Calculated properties

* Ba(BF4)2 (space group Fddd): diffusion Monte Carlo on cohesion (with LDA's fixed nodes, against r2SCAN) DMC correction to the cohesive energy -0.02 eV atom⁻¹
* FeOCl-type zirconium nitride bromide: diffusion Monte Carlo on cohesion (with LDA's fixed nodes, against r2SCAN+rVV10) DMC correction to the cohesive energy 0.03 eV atom⁻¹
* rhombohedral F<sub>6</sub>OSi<sub>2</sub> (space group No. 148): diffusion Monte Carlo on cohesion (with LDA's fixed nodes, against r2SCAN) DMC correction to the cohesive energy 0.09 eV atom⁻¹
* BeB12N2 (space group R-3m): diffusion Monte Carlo on cohesion (with LDA's fixed nodes, against r2SCAN+rVV10) DMC correction to the cohesive energy -0.26 eV atom⁻¹
* cristobalite-type phosphorus oxynitride (space group No. 24): diffusion Monte Carlo on cohesion (with LDA's fixed nodes, against r2SCAN+rVV10) DMC correction to the cohesive energy -0.15 eV atom⁻¹
* monoclinic silicon monosulfide (space group No. 15): diffusion Monte Carlo on cohesion (with LDA's fixed nodes, against r2SCAN+rVV10) DMC correction to the cohesive energy -0.14 eV atom⁻¹
* orthorhombic B<sub>2</sub>C<sub>5</sub>LiN (space group No. 38): diffusion Monte Carlo on cohesion (with LDA's fixed nodes, against r2SCAN) DMC correction to the cohesive energy -0.06 eV atom⁻¹
* tetragonal LiNaS (space group No. 129): diffusion Monte Carlo on cohesion (with LDA's fixed nodes, against r2SCAN+rVV10) DMC correction to the cohesive energy -0.04 eV atom⁻¹
* trigonal BaO<sub>3</sub>Sr<sub>2</sub> (space group No. 164): diffusion Monte Carlo on cohesion (with LDA's fixed nodes, against r2SCAN) DMC correction to the cohesive energy -0.10 eV atom⁻¹
* NaCl-type calcium telluride: diffusion Monte Carlo on cohesion (with LDA's fixed nodes, against r2SCAN) DMC correction to the cohesive energy -0.05 eV atom⁻¹
* Y2ScZrO5N (space group P31m): diffusion Monte Carlo on cohesion (with LDA's fixed nodes, against r2SCAN) DMC correction to the cohesive energy 0.07 eV atom⁻¹
* chalcopyrite As<sub>2</sub>BeSi (space group No. 122): diffusion Monte Carlo on cohesion (with LDA's fixed nodes, against r2SCAN) DMC correction to the cohesive energy -0.10 eV atom⁻¹
* tetragonal calcium carbide (space group No. 136): diffusion Monte Carlo on cohesion (with LDA's fixed nodes, against r2SCAN) DMC correction to the cohesive energy -0.06 eV atom⁻¹
* orthorhombic AsCa<sub>3</sub>P (space group No. 62): diffusion Monte Carlo on cohesion (with LDA's fixed nodes, against r2SCAN) DMC correction to the cohesive energy -0.24 eV atom⁻¹
* orthorhombic silicon disulfide: diffusion Monte Carlo on cohesion (with LDA's fixed nodes, against r2SCAN) DMC correction to the cohesive energy -0.01 eV atom⁻¹
* cubic BaKSb (space group No. 216): diffusion Monte Carlo on cohesion (with LDA's fixed nodes, against r2SCAN) DMC correction to the cohesive energy 0.08 eV atom⁻¹
* α-tellurium dioxide (space group No. 92): diffusion Monte Carlo on cohesion (with LDA's fixed nodes, against r2SCAN+rVV10) DMC correction to the cohesive energy -0.34 eV atom⁻¹
* cubic calcium scandate (space group No. 227): diffusion Monte Carlo on cohesion (with LDA's fixed nodes, against r2SCAN) DMC correction to the cohesive energy -0.11 eV atom⁻¹
* MgTe (space group F-43m): diffusion Monte Carlo on cohesion (with LDA's fixed nodes, against r2SCAN) DMC correction to the cohesive energy 0.05 eV atom⁻¹
* orthorhombic FI<sub>3</sub>N<sub>2</sub>O<sub>2</sub>Y<sub>2</sub>Zr<sub>2</sub> (space group No. 59): diffusion Monte Carlo on cohesion (with LDA's fixed nodes, against r2SCAN+rVV10) DMC correction to the cohesive energy -0.09 eV atom⁻¹
* orthorhombic Ba<sub>3</sub>P<sub>4</sub> (space group No. 43): diffusion Monte Carlo on cohesion (with LDA's fixed nodes, against r2SCAN) DMC correction to the cohesive energy -0.14 eV atom⁻¹
* rhombohedral barium hexafluorosilicate (space group No. 166): diffusion Monte Carlo on cohesion (with LDA's fixed nodes, against r2SCAN) DMC correction to the cohesive energy 0.03 eV atom⁻¹
* trigonal B<sub>19</sub>N<sub>19</sub>S<sub>7</sub>Sb<sub>14</sub>Te<sub>14</sub> (space group No. 143): diffusion Monte Carlo on cohesion (with LDA's fixed nodes, against r2SCAN+rVV10) DMC correction to the cohesive energy -0.19 eV atom⁻¹
* anti-bixbyite beryllium nitride: diffusion Monte Carlo on cohesion (with LDA's fixed nodes, against r2SCAN) DMC correction to the cohesive energy -0.27 eV atom⁻¹
* tetragonal magnesium acetylide (space group No. 136): diffusion Monte Carlo on cohesion (with LDA's fixed nodes, against r2SCAN) DMC correction to the cohesive energy -0.04 eV atom⁻¹
* cubic beryllium carbide (space group No. 225): diffusion Monte Carlo on cohesion (with LDA's fixed nodes, against r2SCAN+rVV10) DMC correction to the cohesive energy -0.39 eV atom⁻¹
* orthorhombic ordered MgTe<sub>0.75</sub>S<sub>0.25</sub> (space group No. 25): diffusion Monte Carlo on cohesion (with LDA's fixed nodes, against r2SCAN+rVV10) DMC correction to the cohesive energy -0.12 eV atom⁻¹
* monoclinic Be<sub>8</sub>MgP<sub>6</sub> (space group No. 13): diffusion Monte Carlo on cohesion (with LDA's fixed nodes, against r2SCAN) DMC correction to the cohesive energy -0.30 eV atom⁻¹
* rhombohedral scandium(III) selenide (space group No. 167): diffusion Monte Carlo on cohesion (with LDA's fixed nodes, against r2SCAN) DMC correction to the cohesive energy -0.05 eV atom⁻¹
* ClF3 (space group Pnma): diffusion Monte Carlo on cohesion (with LDA's fixed nodes, against r2SCAN) DMC correction to the cohesive energy -0.21 eV atom⁻¹
* trigonal I<sub>3</sub>K<sub>2</sub>Na<sub>4</sub>P (space group No. 164): diffusion Monte Carlo on cohesion (with LDA's fixed nodes, against r2SCAN) DMC correction to the cohesive energy 0.07 eV atom⁻¹
* rhombohedral B<sub>2</sub>Ba<sub>3</sub>Se<sub>6</sub> (space group No. 167): diffusion Monte Carlo on cohesion (with LDA's fixed nodes, against r2SCAN) DMC correction to the cohesive energy -0.03 eV atom⁻¹